Compound, System, Method, Remark, Nearest N neighbor distance of the Mn solute [Å], Nearest Si neighbor distance of the Mn solute [Å], Nearest Mo neighbor distance of the Mn solute [Å], net Bader charge of the Mn solute [e], Hirshfeld spin moment of the Mn solute [μ_B], Voronoi atomic volume of segregated Mn [Å^3]
Mn on the Si site at the coincidence interface between tetragonal MoSi2(110) and N-terminated TiN(111), "solute at its lowest-energy site, one per 0.71 nm², with TiN strained 0.9% and 0.6% to fit a 4:9 surface-cell match at 0.1° rotation", r2SCAN meta-GGA, "an idealized interface, with no sites tried inside the TiN", 1.98, 2.39, 2.72, 0.93, 3.35, 12.9